Computed values

According to DFT-r2SCAN, BaCu4As3 (P4/mmm) has a shear modulus of 27 GPa and a Young's modulus of 72 GPa.
At the DFT-r2SCAN level, GdIn₃ (Pm-3m, #221) shows a shear modulus of 31 GPa and a Young's modulus of 80 GPa.
At the DFT-r2SCAN level, HgCd₃O₄ (Pmn2₁, #31) shows a shear modulus of 12 GPa and a Young's modulus of 33 GPa.
At the DFT-r2SCAN level, Hf2Mn3Ge (P63/mmc) shows a shear modulus of 92 GPa and a Young's modulus of 210 GPa.